Computed values

CAM-B3LYP run on Cs2Pb2I2Cl3Br [Amm2], +5.4% shear strain between [100] and [001] finished: strain-induced change in total energy = 1.838 meV per atom, τ = 0.273 GPa
r2SCAN meta-GGA run on BeZnSe₂ [P3m1], uniaxial [0001] strain of -1.5% finished: strain-induced change in total energy = 2.098 meV per atom, longitudinal stress in uniaxial tension (+) or compression (−) = -2.235 GPa